{"compound": "monoclinic ZrO2", "space_group": "P21/c", "system": "Pd on Zr's site, net spin 1 μB at charge -1 and 0 μB at charge -2, in a metastable form at charge -2", "method": "DD-r2SCAN", "remark": "a lower electronic state was found; such values missed their lab check", "vertical transition energy for radiative electron capture, initial charge state -1 [eV]": 1.33, "vertical photoionization energy for electron emission from charge state -2 [eV]": 3.46}
{"compound": "amorphous phase of In-Ga-Zn-O with 1:4:1 cation stoichiometry", "system": "O atom (neighbours Ga at 1.93 Å (which has 3 O), Ga at 1.93 Å (4 O), Zn at 1.96 Å (4 O), In at 2.53 Å (6 O); 2.78 Å from the defect) at an O vacancy holding one H (charge +1; as H on metal; the missing O was bonded to 1 In, 2 Ga and 1 Zn; nearest metals Ga at 1.8 Å, In at 2.3 Å, Ga at 2.8 Å, Zn at 2.9 Å and Zn at 3.2 Å)", "method": "DFT (r2SCAN)", "remark": "not checked against measurements; a learned potential made the glass; without the cell's charged background, about 0.2 eV higher per unit of positive charge; with the core hole its sign may differ", "initial-state contribution to the O 1s binding energy shift from the average over O atoms in the defect-free film [eV]": 0.92, "initial-state ΔBE(O 1s) vs. the same atom without the defect [eV]": 1.46}
{"compound": "Ni", "space_group": "Fm-3m", "system": "free-standing 1.73 nm thick (100) film, 10 atomic layers, 300 K, current along [011]", "method": "RPBE on rescaled PBEsol geometries", "remark": "not checked against measurements; a lower magnetic state may have been missed", "ballistic electrical conductance per unit transverse length [G₀/nm]": 34.7, "ballistic Landauer conductance per cross-sectional area G/A [×10¹⁵ S/m²]": 1.52, "ballistic conductance per unit area normalised by its bulk value": 0.869, "σ/σ_bulk in the constant relaxation time approximation with τ = τ_bulk": 0.837, "ratio of majority-spin to total ballistic conductance [%]": 33}
{"compound": "amorphous In-Zn oxide (In:Zn = 1:1)", "system": "Zn atom (bonded to 4 O; 3.75 Å from the defect) at interstitial H (charge -1; as H on metal; nearest metals In at 1.8 Å, In at 2.7 Å, Zn at 2.9 Å, In at 2.9 Å and Zn at 3.5 Å)", "method": "LAK on r2SCAN geometries", "remark": "such values missed their lab check; a learned potential made the glass; the structure isn't a minimum in HSE06; usually not the lowest form at this charge", "zinc-67 quadrupolar coupling C_Q [MHz]": 24.3}
{"compound": "aqueous cleavage of the Si-O bond of Si(OH)-O at a corner of the cube Si8O12, whose other corners bear H (a cluster model of SiO2) by HF with H3O⁺", "system": "3 further explicit waters, etchant at 1 mol/L, its parts already together, an alternative to the lowest path found, associative path", "method": "ωB97M-V/SMD//B3LYP-D4", "remark": "this method missed its lab check", "ΔG‡ at 25 °C (maximum rise in G from the reactants or any prior minimum) [kJ/mol]": 73.0}
{"compound": "O_i near the o-HfO₂(100)/a-SiO₂ interface", "system": "0.1 Å into the orthorhombic HfO2 from interface 1, bonded to 4 Hf at charge +1, bonded to 3 Hf at charge -2", "method": "TASK", "remark": "one site in one model; the defect moves or rebonds away from this site; the same calculation in HSE06 missed its lab check", "trap energy above the o-HfO₂ valence band maximum, +1/0 transition [eV]": 0.75}
{"compound": "hydroxylated α-cristobalite SiO₂(101) with 4.9 single silanols per nm²", "system": "reaction O-Mn(EtCp)* + H2 → O-MnH* + EtCpH (co-reactant's ligand exchange; following O-H* + Mn(EtCp)2 → O-Mn(EtCp)* + EtCpH; the grafted Mn is bonded to one O and one OH of the surface), 1.63 nm² cell", "method": "RPBE//r2SCAN+rVV10", "remark": "r2SCAN+rVV10 missed its lab check on barriers", "transition-state energy relative to the adsorbed state [eV]": 1.01, "saddle-point energy relative to the separated reactants [eV]": 1.14, "backward barrier from the adsorbed products [eV]": 0.62, "energetic span of the reaction path, desorption included (largest rise from any state to a later one) [eV]": 1.14}
{"compound": "am-Ga₂O₃", "system": "O atom (bonded to 3 Ga; 3.53 Å from the defect) (the higher in shift of 2 such) at interstitial H (charge -1; as a hydroxyl; nearest metals Ga at 2.4 Å, Ga at 2.4 Å, Ga at 2.5 Å, Ga at 3.0 Å and Ga at 3.2 Å)", "method": "DFT (r2SCAN)", "remark": "not checked against measurements; a learned potential made the glass; metals trap two of the electrons; without the cell's charged background, about 0.2 eV higher per unit of positive charge; with the core hole its sign may differ", "initial-state contribution to the O 1s binding energy shift from the average over O atoms in the defect-free film [eV]": 0.49, "initial-state ΔBE(O 1s) vs. the same atom without the defect [eV]": 0.04}
{"compound": "dissociation of adsorbed SiH₄ into adsorbed SiH₃ and H on W-covered, Si-terminated tetragonal WSi₂(112) (18.5 W nm⁻²)", "system": "1.24 nm² cell", "method": "harmonic transition-state theory on r2SCAN+rVV10//rev-vdW-DF2", "remark": "the same calculation in rev-vdW-DF2 missed its lab check on clean surfaces' barriers; an adsorbed state may be short-lived; the surface itself rearranges; the layer rearranges into a higher form than its reference, and a lower one may exist; the layer is metastable; only an estimate, as no saddle converged", "log10 of the reverse rate constant in s⁻¹ at 300 °C, per site at unit coverages": -1.2}
{"compound": "reconstructed a-Al₂O₃ surface with F", "system": "one impact of a neutral 15 eV Ar atom, incident along the normal, aimed at a point 0.1 Å from the highest atom, which is F, on a line that passes 0.07 Å from F 1.3 Å above the top and 0.98 Å from Al at the top, slab at 0 K, at the moment of the greatest force on the projectile", "method": "PBEsol on r2SCAN geometries", "remark": "not checked against measurements; one trajectory, not a mean; a learned potential made the glass", "E_pot − E_pot(slab at rest, projectile at ∞) [eV]": 5.83}
{"compound": "(0001) face of wurtzite-structure ZnO after hydroxylation, carrying 5.6 OH bridges per nm²", "system": "Cl atom (in ClF2; bonded to 2 F, and to O of the surface) of reacted ClF3 (split into ClF2 (on O and Zn) and F (on Zn)), coverage 0.92 per nm²", "method": "PBEsol ΔSCF on r2SCAN+rVV10 geometries", "remark": "not checked against measurements; the slab has an unscreened polarization field; other products may be lower; less sure, as electrons probably drifted into a level that the hole pulls down", "E_B(Cl 2p3/2) − E_B(Cl 2p3/2 of Cl bonded to 3 F in gas-phase ClF₃) [eV]": -6.27}
{"compound": "CH₂C(CH₂)N* dissociation to CH₂CN* + CH₂* on NiAl(100)-Al", "method": "harmonic transition-state theory on RPBE//rev-vdW-DF2", "log10 k_fwd (s⁻¹) at 200 °C": -10.9, "log10 k_fwd (s⁻¹) at 300 °C": -6.5, "log10 k_fwd (s⁻¹) at 400 °C": -3.4, "log10 of the reverse rate constant in s⁻¹ at 300 °C, per site at unit coverages": -2.9}
{"compound": "substitutional tin (Sn_Ga) near the interface in an amorphous HfO₂-on-InGaZnO₄ stack, both layers amorphous", "system": "1.2 Å into the amorphous InGaZnO4 from interface 1", "method": "TASK", "remark": "one site in one model; one charge is only metastable; the glass itself may hold the carrier; includes a wider rearrangement of the stack; an unsure charge correction; the same calculation in HSE06 missed its lab check", "(+1/-1) charge transition level above the a-InGaZnO₄ VBM [eV]": 3.00}
{"compound": "V_O close to the interface in SiO₂/Si(001) model 3", "system": "0.9 Å into the Si from interface 1, total charge 0, reaction: among the atoms of Si-Si + NH3, a step that breaks N-H and forms Si-H", "method": "DFT (r2SCAN)", "remark": "one path at one site in one model; a more direct path may be much lower; not checked against measurements", "activation barrier in the forward direction [eV]": 0.45, "activation energy for the reverse reaction, E_a,r [eV]": 0.84}
{"compound": "pre-reactive complex for the protonolysis reaction Rh(CH₂CHCH₂)(CO)₂ + PH₃ → Rh(PH₂)(CO)₂ + CH₃CHCH₂ in the gas phase", "system": "singlet", "method": "ωB97M-V//ωB97X-D3(BJ)", "remark": "not checked against measurements", "H(298 K) − ΣH(free reactants, 298 K) [kJ/mol]": -36.5}
{"compound": "bare Ge(100), with buckled dimers (p(2×2))", "system": "surface Ge atom (bonded to 3 Ge, and to C of the adsorbate; 0.4 Å below the adsorbate-free surface's top heavy atom) beside the adsorbed product of the step AlMe3 → AlMe2* + Me*, coverage 0.78 per nm²", "method": "HSE06 ΔSCF on r2SCAN+rVV10 geometries", "remark": "its lab check passed, but had no case like this; a 3p hole stands in for the 3d one; the product may have lower forms", "BE(Ge 3d5/2) relative to E_vac of the surface prior to adsorption (single-line experimental calibration) [eV]": 33.89, "ΔE_B(Ge 3d5/2) relative to the substrate line [eV]": 0.07}